1. InMe3 adsorbed on amorphous Ta2O5 with 4.7 OH per nm², coverage 0.79 per nm², intact: r2SCAN+rVV10 (remark: partly dissociated, with a bond stretched by over 18%; distant slab atoms move, so it may depend on the cell's size; one small patch, and a learned potential made the glass; the surface is metastable, as it has a lower form) shortest bond from adsorbate C to surface Ta 2.31 angstrom, shortest bond from adsorbate In to surface O 2.18 angstrom, largest-magnitude change in In-C bond length on adsorption (signed) 0.496 angstrom